With HSE06, we obtain for the vanadium molybdenum gallium carbide VMo₃Ga₂C₂ (space group P3m1, #156) a density of states within about 0.2 eV of the Fermi level of 0.502 states/eV per atom.
Calculations on the palladium nickel silicide PdNi₃Si₄ (space group Amm2, #38) ((100) biaxial strain, ε∥ = +2%, ε⊥ = 0) with optPBE-vdW yield a density of states within about 0.2 eV of the Fermi level of 0.325 states/eV per atom, an energy relative to the unstrained cell of 10.63 meV/atom and a mean in-plane stress, positive in tension of 6.332 GPa.
With LDA, we obtain for TaMo₂S₅Se (space group P3m1, #156) a density of states within about 0.2 eV of the Fermi level of 0.280 states/eV per atom.
With HSE06, we obtain for Ti4GaSiC2 (space group P-6m2) a density of states within about 0.2 eV of the Fermi level of 0.275 states/eV per atom.
Calculations on W₂Ti intermetallic (space group Cmmm, #65) (in the unit cell of W₂Mo) with HSE06 yield a density of states within about 0.2 eV of the Fermi level of 0.861 states/eV per atom.
With MGGAC, we obtain for AlBr₂I (space group P6₃/mmc, #194) a density of states within about 0.2 eV of the Fermi level of 0.748 states/eV per atom.
With HISS, we obtain for the calcium gallium silicide CaGa₂Si₂ (space group P6₃/mmc, #194) (remark: doubtful) a density of states within about 0.2 eV of the Fermi level of 0.271 states/eV per atom.
With BEEF-vdW, we obtain for MoCu2 (space group R-3m) a density of states within about 0.2 eV of the Fermi level of 0.685 states/eV per atom and a mean Fermi velocity of 5.673 10⁵ m/s.
Calculations on Ru₅Ni intermetallic (space group P6̄m2, #187) with WC yield a density of states within about 0.2 eV of the Fermi level of 0.980 states/eV per atom.
With HSE06, we obtain for Pt3Rh (space group Pm-3m) (at 6 GPa) a density of states within about 0.2 eV of the Fermi level of 1.274 states/eV per atom and a mean Fermi velocity of 3.998 10⁵ m/s.
With HSE12s, we obtain for the strontium copper tin silicide SrCuSn₂Si (space group I4mm, #107) a density of states within about 0.2 eV of the Fermi level of 0.211 states/eV per atom.
Calculations on the vanadium hydride V₂H (space group C222, #21) with HSE06 yield a density of states within about 0.2 eV of the Fermi level of 0.468 states/eV per atom and a mean Fermi velocity of 4.647 10⁵ m/s.
Calculations on Mg₂GaSn intermetallic (space group I4/mmm, #139) (in the unit cell of Mg₂AlSn) with LDA yield a density of states within about 0.2 eV of the Fermi level of 0.400 states/eV per atom and a mean Fermi velocity of 12.86 10⁵ m/s.
Calculations on La₂PSb (space group P4/mmm, #123) (in the unit cell of La₂AsSb) with r²SCAN yield a density of states within about 0.2 eV of the Fermi level of 0.046 states/eV per atom.
Calculations on Fr2WOCl5 (space group I4mm) (+3% biaxial strain in the (001) plane) with HSE06 (remark: doubtful: the average over energy may be far from the value at the Fermi level itself, and can even change the other way) yield a density of states within about 0.2 eV of the Fermi level of 0.548 states/eV per atom.
With optPBE-vdW, we obtain for the manganese gallium silicide Mn₂GaSi (space group P4/mmm, #123) (in the unit cell of Mn₂AlSi) a density of states within about 0.2 eV of the Fermi level of 0.945 states/eV per atom, a mean Fermi velocity of 2.821 10⁵ m/s, a spin polarisation near the Fermi level of -74.81 % and a largest spin moment on one atom of 1.288 μB.
With r²SCAN, we obtain for PbGe (space group P63mc) a density of states within about 0.2 eV of the Fermi level of 0.097 states/eV per atom.
With HSE06, we obtain for Pt₄AgTiCu₄ intermetallic (space group Pmmm, #47) (biaxially strained by -3% in the (100) plane) a density of states within about 0.2 eV of the Fermi level of 0.277 states/eV per atom, an energy relative to the unstrained cell of 15.11 meV/atom and a mean in-plane stress, positive in tension of -5.719 GPa.
With LDA, we obtain for the manganese selenide MnSe₂ (space group P6₃/mmc, #194) (remark: not the ground state; doubtful) a density of states within about 0.2 eV of the Fermi level of 0.902 states/eV per atom.
Calculations on the titanium tin platinum selenide TiSnPtSe₆ (space group P3m1, #156) with rev-vdW-DF2 yield a density of states within about 0.2 eV of the Fermi level of 0.234 states/eV per atom.
With HSE06, we obtain for CoNiGeSi3 (space group R3m) (+1.6% uniaxial strain along [0001], other dimensions held) a density of states within about 0.2 eV of the Fermi level of 0.162 states/eV per atom, an energy relative to the unstrained cell of 2.576 meV/atom and a uniaxial stress, positive in tension of 4.043 GPa.
With OFR2, we obtain for Ge3C (space group P63mc) a density of states within about 0.2 eV of the Fermi level of 0.160 states/eV per atom.
Calculations on VHf2NbC4 (space group Cmmm) (on the lattice of VTa2NbC4) with PBEsol yield a density of states within about 0.2 eV of the Fermi level of 0.367 states/eV per atom.
With HSE12s, we obtain for Sc2ZrN3 (space group Immm) (-1.5% uniaxial strain along [010], other dimensions held) a density of states within about 0.2 eV of the Fermi level of 0.156 states/eV per atom, an energy relative to the unstrained cell of 4.272 meV/atom and a uniaxial stress, positive in tension of -8.231 GPa.
With r²SCAN, we obtain for HfRu2Si2 (space group I4/mmm) a density of states within about 0.2 eV of the Fermi level of 0.303 states/eV per atom, a Drude plasma energy (mean over directions) of 5.239 eV, a Drude plasma energy (in the basal plane) of 4.623 eV, a Drude plasma energy (along c) of 6.293 eV, a resistivity times mean free path, ρλ (mean over directions) of 13.58 10⁻¹⁶ Ω m² and a resistivity times mean free path, ρλ (in the basal plane) of 16.44 10⁻¹⁶ Ω m².
Calculations on TaRuCu intermetallic (space group I4mm, #107) with PBEsol yield a density of states within about 0.2 eV of the Fermi level of 0.563 states/eV per atom, a mean Fermi velocity of 1.933 10⁵ m/s, a shear modulus (Hill average) of 75.30 GPa, a Young's modulus (Hill average) of 204.0 GPa, an elastic constant C11 of 284.2 GPa and an elastic constant C12 of 244.8 GPa.
With WC, we obtain for the platinum silicide PtSi₂ (space group Fm3̄m, #225) a density of states within about 0.2 eV of the Fermi level of 0.301 states/eV per atom and a mean Fermi velocity of 6.548 10⁵ m/s.
Calculations on PtCuAl intermetallic (space group Imm2, #44) with HSE06 yield a density of states within about 0.2 eV of the Fermi level of 0.229 states/eV per atom and a mean Fermi velocity of 11.52 10⁵ m/s.
Calculations on L10 NiFe (space group P4/mmm, #123) with HSE03 (remark: doubtful: it relaxed to a cell whose proportions differ from the given one's by over 8%) yield a density of states within about 0.2 eV of the Fermi level of 0.317 states/eV per atom, a spin polarisation near the Fermi level of -30.12 % and a largest spin moment on one atom of 3.414 μB. In the lab, Fe0.5Ni0.5 (alloy, Fm-3m) shows an ordered moment of 2.54 μB (single crystal, for Fe, 300 K, disordered, neutron scattering).
With LAK, we obtain for Ta₃In intermetallic (space group Pm3̄n, #223) a density of states within about 0.2 eV of the Fermi level of 1.364 states/eV per atom.
With rev-vdW-DF2, we obtain for the lanthanum copper telluride LaCuTe (space group P6̄m2, #187) a density of states within about 0.2 eV of the Fermi level of 0.207 states/eV per atom.
With HISS, we obtain for Y₂PdGa intermetallic (space group P4/mmm, #123) a density of states within about 0.2 eV of the Fermi level of 0.433 states/eV per atom and a mean Fermi velocity of 5.346 10⁵ m/s.